Computed values

bare RuAl(110), surface Ru atom (bonded to 6 Al and 4 Ru, and to Si and Cl of the adsorbate; 0.2 Å above the adsorbate-free surface's top heavy atom) beside reacted SiMe3Cl (split into C2H6Si (on Ru), CH3 (on Ru) and Cl (on Al and Ru)), coverage 1.00 per nm² by r2SCAN ΔSCF on r2SCAN+rVV10 geometries (remark: its lab check passed, but had no case like this; other products may be lower) → Ru 3d5/2 binding energy shift relative to the substrate peak 0.29 eV, Ru 3d5/2 initial-state shift vs. the substrate line 0.29 eV, final-state relaxation term in BE(Ru 3d5/2) − BE(substrate Ru 3d5/2) 0.00 eV